According to r²SCAN+rVV10, Ta(110) on ZrO2(100) (polar orthorhombic hafnia structure) has an interfacial separation of 1.35 angstrom.
At the r²SCAN+rVV10 level, Hf-ended orthorhombic perovskite-type strontium hafnate (101) covered by titanium (0001) shows an interfacial separation of 1.32 angstrom.